According to DFT-PBE, a thin film exposing the (100) face of WP (approximately 9 Å thick) has an a of 3.270 angstrom, a cell parameter along the b axis of 6.249 angstrom, a mean nearest-neighbour (NN) spacing of 2.451 angstrom and an out-of-plane distance between the outermost atoms of 7.493 angstrom. At the LAK level, RuIr3Ni2Si3 in #156 shows a D(E) averaged from about 0.4 eV below to about 0.4 eV above EF of 0.640 states/eV per atom. According to HSE06@PBE, Sb substituting for Ge in GeSi2O6 in C2 (1 in 4) has a theoretical largest gap near EF of 2.536 eV, a theoretical energy gap between occupied and unoccupied states of 1.868 eV, a total spin moment ms of the cell of 1 μ_B and a max. atomic spin moment ms of 0.197 μ_B. According to SCAN, HfTi3Si3Ge in #6 has a D(E) averaged from about 0.4 eV below to about 0.4 eV above EF of 0.359 states/eV per atom. At the rSCAN level, a Si dopant on an Al site (site 1 of 2) in rhombohedral Al4C3 (1-in-16 replacement) (remark: doubtful) shows a total spin moment ms of the cell of 0.044 μ_B and a max. atomic spin moment ms of 0.001 μ_B. At the DFT-PBE level, cubic BSb shows an a of 5.273 angstrom, a crystallographic density Dx of 6.008 g/cm3, a mean nearest-neighbour (NN) spacing of 2.283 angstrom and a mean separation ⟨d⟩ between boron and its 4 closest neighbors of 2.283 angstrom. At the rev-vdW-DF2 level, a neutral vacancy on the Mo sublattice (next to 1 Se and 5 Te) in MoSeTe in #8 (relative to the pure elements, supercell of 24 atoms) shows a defect formation enthalpy ΔHf of 3.01 eV. According to DFT-PBE, an atomically thin sheet of Ga3TeSeS has an ionisation energy of 5.68 eV. According to r²SCAN+D3(BJ), a sheet of tetradymite-type Bi2Te2Se in R-3m (3 layers) has an energy of cleavage of 0.31 J/m^2. According to DFT-PBE, tetragonal BaTiO3 in P4mm (remark: doubtful) has a lattice parameter c of 4.182 angstrom. In the lab, BaTiO3 (P4mm) shows a = 3.994, c = 4.038 Å (tetragonal perovskite, 298 K). According to DFT-PBEsol, a Ga3As2P(1 0 0) slab in #119 (t_film = 4.0 Å) has an ionisation energy of 5.29 eV. According to DFT-PBE, an atomically thin sheet of SnSeS has an electron affinity (EA) of 5.17 eV.